Calculated properties

Sc2O3(110) covered by Ag(001) by r²SCAN+rVV10 => equilibrium interfacial distance d0 2.20 angstrom
Sc2Si2O7(110) covered by Tl(0001) by r²SCAN+rVV10 => equilibrium interfacial distance d0 2.70 angstrom
Pd2Si(0001) covered by Rh(111) by r²SCAN+rVV10 => equilibrium interfacial distance d0 1.56 angstrom
Ta2O5(100) covered by Pd(001) by r²SCAN+rVV10 => equilibrium interfacial distance d0 1.89 angstrom
Ag(001) on CaF2(110) (fluorite structure) by r²SCAN+rVV10 => equilibrium interfacial distance d0 2.71 angstrom